Simulation summary

| Compound | Symmetry | Case | Method | Remark | Result |
|---|---|---|---|---|---|
| co-substituted antipolar Pbca-Hf0.5Zr0.5O2 with V at a cation fraction of 12.5% and N at an anion fraction of 6.25% | - | σ = 0, single SQS configuration, Hf14Zr14V4O60N4 | r2SCAN+rVV10 | - | volume per cation site 32.59 Å^3 |
| Ru(0001) slab with an ordered (2×2) overlayer of O adatoms in threefold hcp positions (¼ monolayer) | - | C atom (bonded to H, 2 C and Ru; C-C 1.41 Å, C-Ru 2.25 Å; one of 6 alike) of intact adsorbed (benzene)(1,3-cyclohexadiene)ruthenium, 0.99 nm⁻² coverage | RPBE ΔSCF on r2SCAN+rVV10 geometries | its lab check passed, but had no case like this | C 1s core-level binding energy (CLBE, Fermi-level reference, aligned to one measured peak) 285.00 eV |
| bare W(110) slab | - | Mo(C6H6)2 adsorbed on a full inhibitor layer of acetylacetone (enol) (bound by Hacac → C5H7O2* + ½ H2; 2.7 per nm²), less one molecule per cell,, 1.48 nm² supercell, gas pressure 10 Pa | transition-state theory on r2SCAN+rVV10 | not checked against measurements; a structure isn't fully relaxed; with estimated vibrations | lg θeq for molecular adsorption at 250 °C, with no reactions considered 0.0 |
| Al(C2H5)3Br* → Al(C2H5)2Br* + C2H5* on Al/Sc-terminated Al3Sc(111) | - | - | harmonic transition-state theory on optB88-vdW//rev-vdW-DF2 | the same calculation in rev-vdW-DF2 missed its lab check on barriers; DFT didn't follow the whole path | log10 of the forward rate constant in s⁻¹ at 200 °C 8.0; log10 of the forward rate constant in s⁻¹ at 300 °C 8.7; log10 of the forward rate constant in s⁻¹ at 400 °C 9.1; base-10 logarithm of the per-site reverse rate constant in s⁻¹ at 300 °C and unit coverages 4.9 |
| gaseous [W(OMe)5]2 | - | - | ωB97M-V//PBE0-D3(BJ) | a ground state's spin is unsure | ground-state spin multiplicity 3 |
| scandium- and chlorine-doped TiO2 anatase (2 Sc in place of titanium and 2 Cl in place of oxygen in 8 formula units) | - | fully optimized lattice, most stable atomic arrangement found | DFT-LDA | the same calculation in r2SCAN+rVV10 missed its lab check; these methods wrongly put other TiO2 phases below rutile | energy relative to rutile 48.2 meV per formula unit |
| dissociation of adsorbed N2 into 2 N adatoms on Si-terminated tetragonal MoSi2(112) at an initial N coverage of 9.7 nm⁻² | - | lateral cell area: 1.24 nm² | rev-vdW-DF2 | this method missed its lab check on clean surfaces' barriers; the surface itself rearranges; the layer rearranges into a lower form than its reference; the layer has a lower arrangement that the search missed; may include a further rebuilding of the surface | reverse activation energy relative to the separately adsorbed products 1.82 eV |
| carbon-doped tetragonal-phase Hf0.5Zr0.5O2 (P42/nmc), doping level 6.25% of cation sites | - | σ = 0, single SQS configuration, Hf15Zr15C2O64 | r2SCAN+rVV10 | the tetragonal cell is distorted, and is tetragonal only on average | volume per cation site 33.47 Å^3 |
| β-Si3N4 | - | V_N-H_i associate, charge -3, spin 1/2, on the N site with 3 Si at a mean 1.74 Å, about Cs symmetry, nucleus: Si with 3 N at 1.83 Å and 1 Si at 2.38 Å, 2.38 Å from the atom with the most spin, mean of 2 alike | r2SCAN on HSE06 geometries | - | integrated spin magnetization in the atom's Voronoi volume 0.189 electrons |
| Be + La system (two neutral atoms in free space) | - | collision: head-on, energy: CM frame, electronic state: lowest found | scalar-relativistic PBE0 | not checked against measurements | r_min(E = 1 eV) 1.914 Å; r_min(E = 3 eV) 1.715 Å; r_min(E = 10 eV) 1.401 Å; r_min(E = 30 eV) 1.139 Å; r_min(E = 100 eV) 0.837 Å; r_min(E = 300 eV) 0.598 Å |
| hydroxylated α-Al2O3(0001), with 15.3 bridging OH per nm², after replacing 5.1 OH per nm² by F | - | reaction OH(surface) + 1/2 F2(g) → F(surface) + 1/2 O2(g) + 1/2 H2(g), 1.37 nm² cell | RPBE//r2SCAN+rVV10 | not checked against measurements | mean reaction energy between zero coverage and this coverage -1.13 eV |
| the reaction RhCl(PF3)* → RhCl* + PF3* on Rh(111) precovered with 6.0 N per nm² | - | 1.01 nm² cell | harmonic transition-state theory on optB88-vdW//rev-vdW-DF2 | the same calculation in rev-vdW-DF2 missed its lab check on clean surfaces' barriers; the layer has a lower arrangement that the search missed | log10 of the forward rate constant in s⁻¹ at 200 °C 0.1; log10 of the forward rate constant in s⁻¹ at 300 °C 2.3; log10 of the forward rate constant in s⁻¹ at 400 °C 3.8 |
| TiO2:Ba (rutile, 2 Ba_Ti + 2 V_O in 8 f.u.) | - | lowest-energy configuration found, zero stress, space group C2 | HSE06 on r2SCAN+rVV10 geometries | not checked against measurements; the rutile cell is probably only metastable; the rutile cell is partly reconstructed; functionals give different space groups; the structure is a saddle, not a minimum | calculated energy gap 4.65 eV |
| gas-phase dissociative ionization e⁻ + Al(NEt2)2 → Al(NEt2) + NEt2⁺ (rearranged) + 2 e⁻ | - | - | ωB97M-V//ωB97X-D3(BJ) | not checked against measurements | thermodynamic threshold (T = 0 K) 6.87 eV |
| rutile GeO2 | - | N_O-V_O associate, charge +2, spin 1/2, about C2v symmetry, nucleus: Ge with 5 O at 1.85 to 1.87 Å and 1 N at 2.11 Å, 2.11 Å from the atom with the most spin | PBEsol on HSE06 geometries | the isotropic part lacks core polarization | a_iso(⁷³Ge) 6.54 MHz; ⁷³Ge anisotropic hf coupling A_aniso (A∥ = A_iso + 2A_aniso) 0.21 MHz |
| Si–C scission (cluster: SiF3-CH3, model for: low-k OSG, etchant: aq. NH2O⁻) | - | plus 3 explicit H2O, etchant conc. 1 M, proceeding associatively | LC-ωPBE-D3(BJ)/SMD//B3LYP-D4 | this method missed its lab check | ΔG of the reactant complex vs. separated reactants (25 °C) 31.9 kJ mol⁻¹; activation free energy ΔG‡ from the isolated reactants to TS1 at 25 °C (H transfer with formation of the Si-O bond) 35.4 kJ mol⁻¹; Gibbs free energy of the first intermediate (adduct) relative to the separated reactants at 25 °C -55.3 kJ mol⁻¹; ΔG(TS2, Si–O formation + H transfer) vs. separated reactants at 25 °C 71.5 kJ mol⁻¹; free energy of intermediate 2 (an adduct) with respect to the isolated reactants at 25 °C -20.3 kJ mol⁻¹; Gibbs energy of the third transition state relative to the separated reactants (Si-C breaks and H transfer, 25 °C) 54.1 kJ/mol |
| loss of one I from SiIOC(CH3)(CHC(CH3)(O))* to form SiOC(CH3)(CHC(CH3)(O))* and I* on mixed Co/Si-terminated CoSi(100) | - | - | RPBE//rev-vdW-DF2 | not checked against measurements; close to its periodic image, so may depend on the cell's size | reaction energy with each species adsorbed separately 0.09 eV |
| a regular O atom near the interface of amorphous HfO2 on amorphous InGaZn4O7 | - | 4.0 Å into the amorphous InGaZn4O7 from interface 1, total charge +1, reaction: O-H → H on another O, sought towards the channel's middle | HSE06 + transition-state theory with a kT/h prefactor | one path at one site in one model; may include a change elsewhere in the stack; not checked against measurements | base-10 logarithm of the zero-point-corrected forward rate in s⁻¹ at 125 °C 3.7; base-10 logarithm of the zero-point-corrected forward rate in s⁻¹ at 400 °C 7.7; log10 kr (s⁻¹, ZPE-corrected, T = 125 °C) -0.7; log10 kr (s⁻¹, ZPE-corrected, T = 400 °C) 5.1 |
| a 3-atom Rh cluster on monolayer 1T-HfS2 | - | lowest form found, including any reaction with the surface | rev-vdW-DF2 | the same calculation in r2SCAN+rVV10 missed its lab check; it reacts with the surface, and a lower structure may well be missing | average adatom–adatom binding energy per atom of the cluster, isolated-adatom reference (positive = attractive) 0.64 eV; E_form per atom (vs. bulk metal) 0.81 eV; E_bind per atom, free-atom reference (positive = stable) 5.30 eV |
| fluorinated monoclinic HfO2(-111), with 18.3 F per nm² | - | ligand transfer F* + AlH(CH3)2 → H* + AlF(CH3)2, which hands H to a top Hf atom (originally bonded to 5 F and 3 O), 1.31 nm² cell | HSE06-D3(BJ)//r2SCAN+rVV10 | not checked against measurements; other bonds change too; the starting site has a lower form; the surface is metastable, as it has a lower form | ΔE (separated reactants → separated products) -0.17 eV; reaction energy to the adsorbed products, referenced to the separated reactants, excluding desorption -2.58 eV; product desorption energy 2.41 eV |
| an adlayer of vtms on Al-terminated θ-CuAl2(001) | - | 1.46 nm² cell, vtms: vinyltrimethylsilane, SiC5H12 | optB88-vdW//rev-vdW-DF2 | not checked against measurements; the surface itself rearranges; a forced packing, past saturation | average E_ads at 3.4 adsorbates/nm², negative for exothermic adsorption -1.25 eV; average E_ads at 4.1 adsorbates/nm², negative for exothermic adsorption -0.63 eV; average E_ads at 5.5 adsorbates/nm², negative for exothermic adsorption 1.89 eV |
| monoclinic ZrO2 | P21/c | interstitial N, in its lowest form at each charge | HSE06 hybrid DFT | not checked against measurements | minimum principal component of the elastic dipole tensor, charge state +1, Fermi level at the valence band maximum (positive for expansion) -1.3 eV; intermediate principal value of the elastic dipole tensor (positive = expansive) for charge state +1, Fermi level at the VBM 5.6 eV; largest elastic dipole eigenvalue at charge +1, Fermi energy at the valence-band maximum (positive if the lattice expands) 9.8 eV |
| rock-salt MgO with 4 Be for Mg in 16 formula units | - | one quasi-random cell, (001) film at +1% biaxial strain, space group P1 | DFT (PBEsol) | not checked against measurements | E(strained) − E(stress-free) 2.6 meV per formula unit; mean in-plane stress σ∥ (tension positive) 2.3 GPa |
| Mo(110) (clean surface) | - | surface Mo atom (bonded to 10 Mo, and to F of the adsorbate; level with the adsorbate-free surface's top heavy atom; one of 4 alike) beside intact adsorbed MoF6, 0.89 nm⁻² coverage | r2SCAN+rVV10 | at best metastable, as a reacted form is lower | minimum Mo–Mo bond length 2.64 Å; longest Mo–Mo bond length 3.30 Å; Mo–F(ads) bond length 2.23 Å |
| the Σ75 (7-51)[11-2] symmetric tilt grain boundary in CsCl-type RhAl | - | - | LAK + Landauer transport | the same calculation in r2SCAN missed its lab check on pure metals' clean boundaries | specific resistance (resistance × area) 3.13 fΩ m²; mean electron reflectivity 56.1 %; Landauer conductance per unit area 0.1792 ×10¹⁵ S/m² |
| otherwise H-terminated Si(110) | - | band of the rock of SiH3 bonded to Ge (2 modes per cell) at the reacting site after the step SiH4(g) → SiH3* + H* (at two bonded surface atoms (bare Ge and bare Ge)), A_cell = 1.3 nm² | r2SCAN+rVV10 | the product may have lower forms | lowest harmonic frequency in the band 515 cm-1; harmonic vibrational frequency of the band's highest mode 523 cm-1 |
| gas-phase dissociation Fe(CO)3(NMe3)⁻ → Fe(CO)2(NMe3)⁻ + CO | - | - | ωB97M-V//ωB97X-D3(BJ) | not checked against measurements; the double hybrid and the other functionals disagree; spin-contaminated; a ground state's spin is unsure | ΔE_diss(0 K) 1.98 eV |
| amorphous Ga-Zn-O with Ga:Zn = 1:2 | - | O atom (bonded to 2 Ga; to 2 Ga and 1 Zn without the defect; 1.43 Å from the defect) at interstitial H (charge -1; as a hydroxyl; nearest metals Zn at 2.3 Å, Zn at 2.4 Å, Ga at 2.6 Å, Ga at 2.6 Å and Ga at 2.9 Å) | r2SCAN meta-GGA | such values missed their lab check; a learned potential made the glass; metals trap two of the electrons, and in HSE06 such forms are almost never as stable as charge +1 | nuclear quadrupole coupling constant C_Q of ¹⁷O -5.61 MHz; electric field gradient asymmetry parameter 0.39 |
| O vacancy near the interface between amorphous Al2O3 and bixbyite In2O3(001), Al2O3 on top | - | 4.7 Å into the bixbyite In2O3 from interface 1, total charge +2, reaction: H in the O vacancy + H on a nearby anion → the vacancy + H2 | r2SCAN + transition-state theory with a kT/h prefactor | one path at one site in one model; the H2 is bound to the site; not checked against measurements | base-10 logarithm of the zero-point-corrected forward rate in s⁻¹ at 125 °C 3.3; base-10 logarithm of the zero-point-corrected forward rate in s⁻¹ at 400 °C 7.5 |
| O vacancy decorated with 2 H atoms near the amorphous Al2O3/amorphous InGaZn4O7 interface | - | d_int = 0.2 Å (in a-Al2O3, from interface #1) | HSE06 hybrid DFT | one site in one model; a metastable level; this method missed its lab check | +1/0 CTL referenced to the VBM of amorphous InGaZn4O7 0.59 eV |
| adlayer of NH2 on Si-terminated IrSi(011) (axes b < a < c) | - | lateral cell area: 1.57 nm² | r2SCAN+rVV10//rev-vdW-DF2 | not checked against measurements; the surface itself rearranges; may be far too high, as forms that rebuild the surface were set aside | mean reaction energy per adsorbate for forming the adlayer from NH3(g) and H2(g), at 14.6 nm⁻² -0.09 eV |
| Al silicate Si-O scission by F⁻(aq) (cluster model Si(OH)3-OAl(OH)2(H2O)) | - | explicit solvation by 3 further H2O, 1 mol dm⁻³ etchant, associative mechanism as an alternative to the lowest route found | LC-ωPBE-D3(BJ)/SMD//B3LYP-D4 | this method missed its lab check; the metal has fewer neighbors than in many solids, so may react far more easily than its film; the metal may hold too few waters; forms with a further bridge, which can be much lower, were left out | Δ‡G at 25 °C (greatest increase from the reactants or any preceding local minimum) 70.5 kJ mol⁻¹ |